Calculated properties

| crystal | space group | case | method | remark | result | observed |
|---|---|---|---|---|---|---|
| CsTa3O6(SeO3)2 | P-3m1 | interstitial O | r2SCAN with HSE06 band edges | further charges may be stable | zero-phonon line energy E$_{ZPL}$ for capture of a hole by the defect with charge -1 2.29 eV | - |
| Ru$_4$FeV$_5$ | P4/mmm | - | r2SCAN+SOC | - | magnetic anisotropy energy density -0.036 MJ/m³; anisotropy energy E$_{ani}$ -0.0049 meV per magnetic atom | - |
| CuBaSeF | P4/nmm | - | GW (G₀W₀@r2SCAN) | - | calculated energy gap 2.91 eV | band gap 3.0 eV (298 K, bulk sample, undoped) |
| Co$_7$W | P$\bar{6}$m2 | - | r2SCAN+SOC | - | magnetic anisotropy energy density -1.65 MJ/m³; anisotropy energy E$_{ani}$ -0.13 meV per magnetic atom | - |
| C$_{13}$H$_9$NO$_4$ | P$\bar{1}$ | - | r2SCAN+rVV10 shifted to the HSE06 gap | - | direct absorption coefficient at 589 nm 28 per μm | - |
| brannerite-type MgV2O6 | C2/m | - | DFT (r2SCAN) | - | band gap pressure coefficient -66.5 meV/GPa | - |
| AuPtPdCo | P4mm | - | r2SCAN+SOC | - | magnetic anisotropy energy density 0.63 MJ/m³; anisotropy energy E$_{ani}$ 0.24 meV per magnetic atom | - |
| AlPtScSi | C2/m | - | DFT (r2SCAN) | - | zz component of the Pt electric-field-gradient tensor in its principal axis system 13.1 ×10²¹ V/m²; platinum electric field gradient (EFG) asymmetry parameter 0.06 | - |
| OsBr2F2 | Cmmm | - | r2SCAN+rVV10 | - | zz component of the Os electric-field-gradient tensor in its principal axis system 4.39 ×10²¹ V/m²; osmium electric field gradient (EFG) asymmetry parameter 0.87; abs(C$_Q$) for Os 91.4 MHz; Os NQR frequency ν$_{NQR}$ (highest line) 51.2 MHz | - |
| Cs3Al2Sb3 | P21/m | interstitial H | DD-RSH-CAM | - | trap level E$_t$ − E$_v$ (−1/+1) 0.87 eV; trap depth E$_c$ − E$_t$ (−1/+1) 0.59 eV | - |
| In$_2$MnCl$_2$F$_2$ | C2/m | - | r2SCAN+SOC | - | magnetic anisotropy energy density 0.099 MJ/m³; anisotropy energy E$_{ani}$ 0.092 meV per magnetic atom | - |
| TaScO$_4$ | Pnc2 | Cl substituting for O, Wyckoff position 4c at (0.19, 0.21, 0.29), growth conditions giving the defect its lowest formation energy | r2SCAN with HSE06 band edges | further charges may be stable | formation energy with the Fermi level at midgap 0.47 eV | - |